Simulation summary

1. ordinary bond between two Ge atoms close to where nitrided GeO2 meets the (001) face of germanium, 1.1 Å into the Ge from interface 2, at a site bonded to 3 Ge + 1 N: r2SCAN (remark: one site in one model; one charge is only metastable; its rebonding leaves an atom further out short of a bond; the same calculation in HSE06 missed its lab check) Fermi energy relative to the Ge VBM at which charge states +2 and +1 are equally stable -0.11 eV, Fermi energy relative to the Ge VBM at which charge states +1 and 0 are equally stable -1.34 eV